Computed values

Formula  Space group  Case  Method  Remark  Result
CMo<sub>3</sub>NZr  Imm2, no. 44  -  PBEsol  -  lowest optical-branch frequency at the BZ center (negative for an imaginary mode) 130.6 cm^-1; electron-phonon interaction constant lambda 0.597; electron mean free path at 300 K 3.596 nm
B<sub>3</sub>CZr<sub>4</sub>  P2/m, no. 10  -  r²SCAN  -  average nearest-neighbor distance at the 6-coordinate B site 2.444 Å
CaI<sub>6</sub>MgTl<sub>2</sub>  Pm, no. 6  -  r2SCAN+rVV10  without LO-TO splitting  highest Γ-point phonon frequency 216 cm^-1
CdGeIn<sub>2</sub>O<sub>6</sub>  R3, no. 146  -  r²SCAN  -  cell parameter a 5.387 Å; lattice parameter c 14.31 Å; D<sub>calc</sub> 7.073 g/cc; average nearest-neighbor distance ⟨d<sub>NN</sub>⟩ 1.988 Å
Be<sub>2</sub>CdHg<sub>2</sub>O<sub>5</sub>  R3m, no. 160  -  r2SCANh+SOC  -  computed E<sub>gap</sub> 0.84 eV
Pt<sub>2</sub>Rb<sub>4</sub>S<sub>2</sub>SeTe  Cm, no. 8  -  PBEsol  -  mean distance between the Rb site and its first-shell neighbors 3.579 Å
CoMo<sub>4</sub>Nb  Cmm2, no. 35  under biaxial strain of +2.4% in the (001) plane  HSE06  -  computed E<sub>gap</sub> 0.00 eV
H<sub>5</sub>NaRb<sub>4</sub>  R-3m, no. 166  -  evGW@r2SCAN  -  computed direct band gap 6.303 eV